Compound, Symmetry, Method, Volume per atom [Å³/atom]
CuBiO3 (copper bismuth oxide), P21/c, MACE-MPA-0 (machine-learned potential), 14.7
Sc-Pd-Hg-In compound Sc4Pd2HgIn, C2/m, SevenNet-l3i5 (machine-learned potential), 20.2